Formula, Space group, System, Method, Basal-plane ρ_e-ph at room temperature [μΩ-cm], c-axis electron-phonon resistivity at room temperature [μΩ-cm], Electron-phonon interaction constant lambda, Electron mean free path λ (300 K) [nm]
SrTi2Pt2, No. 139, lattice parameters set to SrZr2Pt2 values, r2SCAN, 26.20, 51.38, 0.285, 7.010